Simulation summary

## GaAs, $\mathrm{O_{As}}$-$\mathrm{S_{As}}$ associate, charge +1, spin 1/2, about Cs symmetry, nucleus: As with 4 Ga at 2.45 to 2.47 Å, 10.12 Å from the atom with the most spin
PBEsol on HSE06 geometries results
remark: this charge is never the stable one; rough, as it's sensitive to the k-mesh
quadrupole coupling eQVzz/h of ⁷⁵As: -10.4 MHz